Simulation summary

Q: What does GGA-PBE give for rhombohedral NaGd2O2F3 (space group R3m)?
A: The formation energy is -3.46 eV per atom.